Simulation summary

Q: What does r2SCAN meta-GGA give for cubic ZrN [Fm-3m] (under a constant hydrostatic tension of 2 GPa, in shear on (110) along [1-10], other stresses relaxed, stress and strain counted from the hydrostatic state) (remark: past the first instability in r2SCAN)?
A: The shortest Zr-N distance (among the unstrained crystal's neighbours, at the highest stress) is 2.18 Å and the longest Zr-N distance (among the unstrained crystal's neighbours, at the highest stress) is 2.57 Å.